compound & system & theory & ground-state q_Bader(F) [e] & range of initial-state F 1s core-level shifts among like atoms (max − min) [eV] \\
\hline
hydroxylated α-Al2O3(0001) surface with 15.3 bridging OH groups per nm² & F atom (bonded to W; accepting an H bond from O; one of 4 alike) of intact adsorbed WOF4, θ = 0.73 nm⁻² & r²SCAN on r²SCAN+rVV10 geometries & -0.63 & 0.08 \\